| Formula | Space group | System | Method | Remark | Result |
|---|---|---|---|---|---|
| PbSnO3 | R-3 | Sb at the Sn position (Sb_Sn), on 1 of 8 sublattice sites | PBEsol | doubtful | substitution energy E_sub 1.8 eV |
| Al2Ge2O7 | P2_1/m | neutral O-site vacancy (V_O) (site 5 of 5), 44-atom simulation cell, with respect to the elemental phases | LDA | doubtful: it includes the strain energy of another functional's geometry | formation enthalpy 4.4 eV |
| TaWMo2Ru2Pt2 | Cmmm | - | HSE06 | - | volume 15 Å³ per atom |
| In2Au4BiSb | Amm2 | - | PET-OMAD-S (machine-learned potential) | - | volume 22 Å³ per atom |
| Rh2Pt7 | P-31m | neutral Rh vacancy, 27-atom cell, Rh-rich | PET-OMat-S (machine-learned potential) | - | formation enthalpy 1.0 eV |
| Fe2Pt3 | Fdd2 | - | PBEsol | - | magnetic moment per atom 1.4 μB per atom |
| HfSeHBr | R3m | - | MACE-MPA-0+D3(BJ) (machine-learned potential) | - | formation enthalpy -1.3 eV atom⁻¹ |
| Li2RaGeTe4 | I-42m | - | LAK | - | orientationally averaged effective hole mass (harmonic average) 0.609 m_e |
| (010)-oriented Pb4SnS2Se3 surface | Cm | 8.5 Å thick film | HSE06 | - | E_surf 0.2 J m⁻² |
| La5Ni5Cu2 | C2/m | Ca at the La position (Ca_La) (11-fold site), on 1 of 15 sublattice sites | WC | - | near-Fermi-level density of states (DOS, window half-width ≈ 0.4 eV) 0.699 states/eV per atom |
| CaB2S4 | Cc | - | HSE06 | - | unit cell dimension a 6.492 Å; b-axis lattice constant 14.71 Å; unit-cell parameter c 6.032 Å |
| Ca2Zn2In | P4/mbm | neutral O interstitial, 30-atom cell, from the pure elements | MACE-MPA-0 (machine-learned potential) | doubtful: a label or description may not fit the structure that was computed | formation enthalpy -3.7 eV |